Simulation summary

Compound  Space group  System  Method  Remark  Result
substitutional Pd at the Al site 5.5 Å below the Al-terminated γ-TiAl(110) surface  -  indexed on the four-atom unit cell  r²SCAN+rVV10 on rescaled rev-vdW-DF2 geometries  the same calculation in rev-vdW-DF2 missed its lab check on pure metals; the slab may have a lower magnetic state  Pd-for-Al substitution energy vs. solid palladium and aluminum -0.20 eV
silver  Fm-3m, no. 225  under (111)[1-10] shear, all other stress components relaxed  RPBE  not checked against measurements; so low a stress is rough, and there may be a later peak  engineering shear strain at peak shear stress 12.2 %
amorphous In-Zn oxide (In:Zn = 1:5)  -  Zn atom (bonded to 4 O at 1.97 to 2.00 Å), defect-free, quenched sample 6  HSE06 on r²SCAN geometries  such values missed their lab check; a learned potential made the glass  ⁶⁷Zn quadrupole coupling constant (C_Q) 8.5 MHz
aluminum antimonide  F-43m, no. 216  (100) cleavage, split across an interplanar gap of 1.54 Å, exposing aluminum on one face and antimony on the opposite face  r²SCAN+rVV10 on r²SCAN geometries  not checked against measurements  critical stress σ_c for rigid cleavage, estimated at the r²SCAN peak-stress opening 21.0 GPa
a single C adatom on bare WC(0001), ending in W  -  -  r²SCAN+rVV10  not checked against measurements  adatom adsorption energy, E_ads = E(slab+atom) − E(slab) − E(atom) -7.171 eV
SiClI₂* decomposition to SiClI* + I* on the Si termination of C49-TiSi₂(021) in the a < c < b cell setting  -  -  harmonic transition-state theory on RPBE//rev-vdW-DF2  the surface itself rearranges; further bonds break past the saddle  log10 of the reverse rate coefficient in s⁻¹ per surface site at 300 °C, for unit coverages of the reacting species 2.5
ordered Hf₀.₅Zr₀.₅O₂  Cmmm, no. 65  Mn_{Zr} defect  DD-RSH-CAM  the carriers may be the host's own; a charge may not be stable; this method missed its lab check  max. stable charge state q 3 e
the reactant complex of the gas-phase protolysis HfCl4 + CH3C(O)OH → Hf(CH3C(O)O)Cl3 + HCl  -  singlet  PW6B95-D3(BJ)//ωB97X-D3(BJ)  not checked against measurements  enthalpy relative to the separated reactants at 298 K -84.6 kJ/mol
Te on Si's site near the interface of pseudomorphic Si0.75Ge0.25 on Si(001)  -  depth 2.1 Å in Si₀.₇₅Ge₀.₂₅ from interface 1, 4 Si nearest neighbours  TASK  one site in one model; includes a wider rearrangement of the stack; the same calculation in HSE06 missed its lab check  trap energy E_T − E_V for the +2/+1 transition, with respect to the Si₀.₇₅Ge₀.₂₅ valence band 0.36 eV; trap energy E_T − E_V for the +1/0 transition, with respect to the Si₀.₇₅Ge₀.₂₅ valence band 0.64 eV
ordered AlSb₀.₇₅As₀.₂₅  P-43m, no. 215  Mn_{Al} defect, ordered alloy, under the most favorable growth conditions for the defect, Δμ_Mn = -0.43 eV and Δμ_Al = -0.3 eV relative to the elemental phases  r²SCAN+rVV10 with HSE06 band edges  not converged with the cell's size; not checked against measurements  defect formation energy at the valence band maximum (q = 0) 1.20 eV
a-In-Zn-O (cation ratio In:Zn = 5:1)  -  Zn atom (bonded to 5 O; to 4 O without the defect; 2.80 Å from the defect) at interstitial H (charge -1; as a hydroxyl; nearest metals Zn at 2.5 Å, Zn at 2.6 Å, In at 2.7 Å, In at 2.7 Å and In at 2.8 Å)  LAK on r²SCAN geometries  such values missed their lab check; a learned potential made the glass; it may ionize in a larger cell; metals trap two of the electrons, and in HSE06 such forms are almost never as stable as charge +1  ⁶⁷Zn quadrupole coupling constant (C_Q) 19.2 MHz
clean Mo(110) surface  -  band of the umbrella of CH3 bonded to Ga and Mo (one mode per cell) at the reacting site after the step GaMe3 → GaMe2* + Me*, supercell cross-section 1.1 nm²  r²SCAN+rVV10  such values missed their lab check in r2SCAN+rVV10; the product may have lower forms  wave number (harmonic) 1193 cm⁻¹; harmonic frequency ω of the deuterated analog (D for H) 905 cm⁻¹